amorphous InGaZnO₄ cooled from the melt at 3 K/ps, O atom (neighbours Ga at 1.84 Å (which has 4 O), Ga at 1.86 Å (4 O), In at 2.18 Å (5 O)), pristine structure from quench run 3 by DFT (r2SCAN) (remark: not checked against measurements; a learned potential made the glass) => initial-state O 1s binding-energy shift (relative to its element's mean in the defect-free film) 0.31 eV
pristine α-Al₂O₃(0001), etch step Br2(g) → Br (on 1 Al) + Br (on 1 O) (Br2 breaking its Br-Br bond), in-plane cell area of 1.37 nm² by r2SCAN+rVV10 (remark: not checked against measurements) => activation barrier (from the adsorbed state) 0.42 eV, transition-state energy (relative to the separated reactants) -0.36 eV, reverse barrier (from the adsorbed state) 0.41 eV
one Mo atom on substrate-free monolayer 1H-WS₂ with a W-centred vacancy including three of its first-shell S atoms (cut from the top face) by HSE06+rVV10 on r2SCAN+rVV10 geometries (remark: the same calculation in r2SCAN+rVV10 missed its lab check; the top is a crossing of two electronic states) => energy relative to the free atom (at the transition state for passing through) -6.57 eV, energy relative to an adatom on the pristine sheet (at the transition state for passing through) -5.77 eV
a-SiO₂ (4.1 OH/nm²), reaction O-[C4H12NSi]* + WF6 → O-WF5* + [C4H12NSi]F at a full inhibitor layer of bis(dimethylamino)dimethylsilane (bound by SiMe2(NMe2)2 + H* → SiC4H12N* + C2H7N; 2.1 per nm²), cell footprint 1.45 nm², gas pressure set to 10 Pa by transition-state theory on r2SCAN+rVV10 (remark: not checked against measurements; one patch of a glass that a learned potential made; the slab has a lower form; with estimated vibrations) => log10 of the net rate per site in s⁻¹, ignoring competing reactions (250 °C) -12.4, log10 of the net rate per site in s⁻¹, ignoring competing reactions (400 °C) -9.9, log10 of the net rate per site in s⁻¹, ignoring competing reactions (550 °C) -8.3
B_Ti in TiSi₂(111) (C54 phase, Si-terminated, site depth 1.0 Å), lattice parameters a < b < c, B moves off the lattice site on relaxation by BEEF-vdW on rescaled rev-vdW-DF2 geometries (remark: the same calculation in rev-vdW-DF2 missed its lab check on pure metals; the clean surface is partly reconstructed; a host atom moved far off its site; reference state: metastable, as the impurity lies lower away from the site) => segregation energy (from the like site 4.7 Å deep, negative if this site is favored) -1.83 eV
Ir(EtCp)(cod) adsorbed on Ir(111) precovered with 3.7 NH per nm², 1.61 nm² cell, cod: 1,5-cyclooctadiene by rev-vdW-DF2 (remark: the search may have missed a lower arrangement of the layer) => net Bader charge on the adsorbate 0.00 e, work function change on adsorption -0.16 eV, highest harmonic wavenumber of the adsorbate 3142 cm-1
isolated system of one neutral bromine atom and one neutral gold atom, lowest electronic state found, classical scattering, repulsive part of the potential, Au projectile on a stationary Br target, lab-frame energy by scalar-relativistic r2SCAN (remark: not checked against measurements) => nuclear stopping cross section (at 347 eV) 699 eV Å², nuclear stopping cross section (at 1040 eV) 1390 eV Å², nuclear stopping cross section (at 3465 eV) 2660 eV Å², nuclear stopping cross section (at 10395 eV) 4390 eV Å²
gas-phase reaction ZnMe(Me-amd) → ZnMe + Me-amd, Me-amd: N,N'-dimethylacetamidinato by CCSD(T)//PBE0-D3(BJ) (remark: not checked against measurements; the program warned about an electronic state) => bond dissociation enthalpy at 298 K 396.5 kJ/mol
Si₃N₄ (amorphous, 4.3 NH₂ + 4.3 NH per nm²), surface N atom (bonded to 2 Si, and to C of the adsorbate; 2.5 Å below the adsorbate-free surface's top heavy atom) beside reacted C2H4 (inserted into a surface Si-N bond), surface coverage 0.86 nm⁻² by r2SCAN+rVV10 (remark: one small patch, and a learned potential made the glass; the surface is metastable, as it has a lower form; other products may be lower) => shortest bond length N-Si 1.72 Å, longest bond length N-Si 1.75 Å, bond length N-C (to the adsorbate) 1.49 Å
amorphous In-Zn oxide (In:Zn = 1:5), O atom (of those within 4 Å) whose 1s level changes most at an O vacancy (charge 0) by HSE06 on r2SCAN geometries (remark: such values missed their lab check; a learned potential made the glass; some sites may ionize in a larger cell) => size of the quadrupole coupling C_Q of ¹⁷O (mean over 8 sites) 2.86 MHz, size of the quadrupole coupling C_Q of ¹⁷O (lowest of 8 sites) 1.33 MHz, size of the quadrupole coupling C_Q of ¹⁷O (highest of 8 sites) 4.46 MHz, scatter (1σ) of the size of the quadrupole coupling C_Q of ¹⁷O (over 8 sites) 1.15 MHz, size of the quadrupole coupling C_Q of ¹⁷O (mean over the 3 sites where it's bonded to 1 In and 3 Zn) 3.45 MHz, size of the quadrupole coupling C_Q of ¹⁷O (mean over the 3 sites where it's bonded to 4 Zn) 2.25 MHz
bare W(110), reaction Hf(NEtMe)4 → Hf(NEtMe)3* + NEtMe* (Hf(NEtMe)4 = tetrakis(ethylmethylamido)hafnium) at a full inhibitor layer of ethanol (bound by EtOH → C2H5O* + ½ H2; 6.7 per nm²), 1.48 nm² cell by optB88-vdW//r2SCAN+rVV10 (remark: not checked against measurements; from a constrained structure, not a true saddle; the inhibitors move aside, over an unknown barrier) => transition-state energy (relative to the separated reactants) 4.80 eV, activation barrier (from the adsorbed state) 5.80 eV, shift of the transition-state energy by the inhibitor (inhibited less uninhibited surface, each at its best site) 7.48 eV
cubic Y₂O₃ (Ia-3, no. 206), germanium diffusing interstitially, path: the lowest for long-range travel, charge 0 by hybrid DFT (HSE06) (remark: a rival form or path lies close; not checked against measurements) => lowest principal value of the saddle's elastic dipole less the ground state's orientation average (positive if it expands the crystal) -7.3 eV, middle principal value of the saddle's elastic dipole less the ground state's orientation average (positive if it expands the crystal) 1.8 eV, highest principal value of the saddle's elastic dipole less the ground state's orientation average (positive if it expands the crystal) 10.0 eV
gas-phase dissociative ionization e⁻ + GaBr3(thf) → GaBr2(thf) + Br⁺ + 2 e⁻, thf: tetrahydrofuran by B2GP-PLYP-D3(BJ)//ωB97X-D3(BJ) (remark: not checked against measurements) => thermochemical threshold energy at 0 K 15.55 eV
tetragonal PbTiO₃, Ni_Pb by r2SCAN with HSE06 band edges (remark: less sure for a partly filled d or f shell; the host's gap is unsure; this method missed its lab check) => transition level above valence band (0/-1) 2.18 eV, transition level below conduction band (0/-1) 0.88 eV
monoclinic ZrO₂, (V_O–V_O) defect complex, charge -1, spin 1/2, on the O site with 4 Zr at a mean 2.21 Å and the O site with 4 Zr at a mean 2.21 Å, about Ci symmetry, nucleus: Zr with 7 O at 2.05 to 2.28 Å, 4.07 Å from the atom with the most spin, mean of 2 alike by hybrid DFT (HSE06) (remark: not checked against measurements) => quadrupole coupling eQVzz/h of ⁹¹Zr -23.7 MHz, field-gradient asymmetry η 0.41
SiO₂/Si(110) system with nitrogen incorporation, O atom (bonded to 2 Si at 1.60 to 1.66 Å with an angle of 158°; 3.2 Å from the defect's centre; 0.7 Å into the amorphous SiO2 from the interface) at a Si dangling bond (backed by three Si, a centre of the Pb family) (charge -1; 0.4 Å into the Si from the interface) in a stack by hybrid DFT (HSE06) (remark: one small model of the interface) => intrinsic-atomic-orbital (IAO) charge of O (ground state) -0.91 e